First-principles data

Te2SeSO8 [Cm], +3% biaxial strain in the (010) plane, other dimensions held by GGA-PBEsol -> lowest optical phonon frequency at Γ (imaginary shown as negative) -62.38 cm⁻¹, ε∞ (isotropic average) 4.545, n_avg (long-wavelength limit, mean over directions) 2.132
MoAl3 [P63/mmc] by PET-OMat-S (machine-learned potential) -> lowest optical phonon frequency at Γ (imaginary shown as negative) -109.4 cm⁻¹
PtW5 [Cmmm, #65] by MACE-MPA-0 (machine-learned potential) -> lowest optical phonon frequency at Γ (imaginary shown as negative) 37.81 cm⁻¹
AgMgRbTe2 [I-4m2, #119], uniaxial strain ∥ [001]: -0.5% by GGA-PBEsol -> lowest optical phonon frequency at Γ (imaginary shown as negative) 47.30 cm⁻¹, ε∞ (isotropic average) 6.369, n_avg (long-wavelength limit, mean over directions) 2.524
SnHgAg2S3Se [Cm, #8], uniaxial strain ∥ [010]: -2% by BEEF-vdW -> lowest optical phonon frequency at Γ (imaginary shown as negative) 21.19 cm⁻¹
HfMgO3 [R32, #155] by PET-OMAD-S (machine-learned potential) -> lowest optical phonon frequency at Γ (imaginary shown as negative) 153.4 cm⁻¹, mean phonon thermal conductivity κph at a temperature of 300 K 9.600 W/m-K, in-plane (⊥ c) lattice thermal conductivity at 300 K 8.023 W/m-K, κL along the c axis at 300 K 12.75 W/m-K, orientation-averaged phonon thermal conductivity at 300 K for isotopically pure material 9.651 W/m-K
PtZn5V2 [C222, #21] by PET-OMat-S (machine-learned potential) -> lowest optical phonon frequency at Γ (imaginary shown as negative) 49.89 cm⁻¹
V2Ta2C3 [R3m, #160] by GGA-PBEsol -> lowest optical phonon frequency at Γ (imaginary shown as negative) 87.17 cm⁻¹